Simulation summary

PbBa₂GeF₁₂ [C2/m] by HSE06@PBE -> calculated band-gap energy 5.54 eV
ZrMoN₂ (zirconium molybdenum nitride) [P-3m1] by LDA -> density of states within about 0.2 eV of the Fermi energy 0.352 states/eV per atom
LaLuO₃ (lanthanum lutetium oxide) [P3m1], (0001) biaxial strain, ε = +1.5% by PBE+D3(BJ) -> calculated minimum direct band gap 3.821 eV; vs measured: unstrained LaLuO3 (perovskite, Pnma): optical gap 5.6 eV
K5AgTe3 [P-62m] by WC -> calculated minimum direct band gap 1.161 eV
Ga2NP [R3m], at 12 GPa by PBE -> density of states within about 0.2 eV of the Fermi energy 0.071 states/eV per atom
8H-ZnS [P63mc], -2% biaxial strain in the (0001) plane by PBEsol -> calculated band-gap energy 2.12 eV; vs measured: unstrained ZnS (8H, P63mc): band gap 3.83 eV
orthorhombic perovskite rubidium niobate, (001) biaxial strain, ε = +1% by PET-MAD-S 1.6 (machine-learned potential) -> energy difference ΔE with respect to the unstrained lattice 2.328 meV atom⁻¹, average of the two in-plane principal stresses (tension taken as positive) 2.642 GPa
FeRhPtAl [Pmmm], +1% uniaxial strain along [010] by PBEsol -> V/N 13.5 Å³/atom